Computed values

| Formula | Space group | System | Theory | E_strained − E_unstrained [meV per atom] | σ (uniaxial, tension positive) [GPa] |
|---|---|---|---|---|---|
| orthorhombic ordered Sn₀.₂₅Si₀.₇₅C | Amm2 | +4.5% uniaxial strain parallel to [001] | GFN1-xTB (tight binding) | 15.65 | 9.793 |